First-principles data

We ran LAK on r2SCAN geometries on an O atom (neighbours Ga at 1.78 Å (which has 4 O), Zn at 1.93 Å (4 O), In at 2.21 Å (5 O); 4.03 Å from the defect) at an O vacancy holding one H (charge 0; as H on metal; the missing O was bonded to 1 In, 1 Ga and 2 Zn; nearest metals Ga at 1.8 Å, Zn at 2.1 Å, In at 2.4 Å, Zn at 2.6 Å and Ga at 2.6 Å) in amorphous InGaZnO4 (cooled at 270 K/ps) (remark: a learned potential made the glass; this form is never the stable one in HSE06) and found that its s-like net spin within the atom's PAW radius is 0.003 electrons and its l = 1 projected spin population in the atom's PAW augmentation sphere is 0.054 electrons.

When a Ga atom (neighbours O at 1.83, 1.86, 1.86 and 1.87 Å; nearest metal Zn at 2.90 Å; 2.58 Å from the defect) at interstitial H (charge 0; as H on metal; nearest metals Zn at 1.7 Å, Zn at 2.4 Å, Ga at 2.6 Å, Zn at 2.9 Å and Ga at 3.0 Å) in amorphous Ga-Zn oxide (Ga:Zn = 1:1) is calculated with HSE06 on r2SCAN geometries (remark: a learned potential made the glass; this form is never the stable one in HSE06), the s-like net spin within the atom's PAW radius is -0.001 electrons, the l = 1 projected spin population in the atom's PAW augmentation sphere is -0.002 electrons and the local d spin magnetization in the PAW sphere is 0.000 electrons.